Simulation summary

At the r2SCAN meta-GGA level, Mo(Ca) Σ3 (112)/[1-10] symmetric tilt grain boundary, bcc Mo host with Ca at the boundary (solute swapped for a Mo atom 1.4 Å from the plane of the boundary, one per 0.73 nm² of boundary area) (remark: this method missed its lab check) shows a segregation energy from substitutional solution in bulk molybdenum (negative when the solute is bound) of -0.20 eV. According to RPBE, Sn-segregated Mo(110)/Ru(0001) coincidence interface (one impurity atom per 1.05 nm², near-coincidence match of 15:16 surface cells, in-plane rotation 24.7°, misfit accommodated by straining the ruthenium 3% and 0.9%) (remark: not checked against measurements; an idealized interface, with no sites tried inside the Ru) has a min E_seg vs. substitutional solute in bulk Mo (E_seg < 0: segregation favored) of -0.46 eV. At the r2SCAN meta-GGA level, Ag segregant at the N-terminated Mo(110)/WC-type TaN(0001) coincidence interface (solute in place of Mo, 3.1 Å away from the interface plane, areal density one solute per 1.05 nm², 15:14 cell matching, rotation angle 0.4°, TaN in-plane strains of 1.4% and -0.7%) (remark: not checked against measurements; an idealized interface, with no sites tried inside the TaN) shows a segregation energy from substitutional solution in bulk molybdenum (negative when the solute is bound) of -0.51 eV. At the r2SCAN meta-GGA level, bromine at the coincidence-lattice interface between the (001) faces of Mo and TiN (one solute per 0.79 nm² of interface, lattice-matched at 8:9 surface cells with a 45° twist, mismatch strain of -0.7% and -0.7% taken up by TiN) (remark: not checked against measurements; an idealized interface, with no sites tried inside the TiN) shows a min E_seg vs. substitutional solute in bulk Mo (E_seg < 0: segregation favored) of -3.02 eV. According to r2SCAN meta-GGA, Nb at the coincidence interface of Mo(110) with Ti(0001) (substituting on the most open Mo site, one solute atom per 1.05 nm², matched at 15:14 surface cells, rotated by 0.4°, Ti strained by 1.4% and -0.6%) (remark: not checked against measurements; an idealized interface, with no sites tried inside the Ti; the partner has distorted; may depend strongly on the coverage) has a segregation energy from substitutional solution in bulk molybdenum (negative when the solute is bound) of 0.19 eV.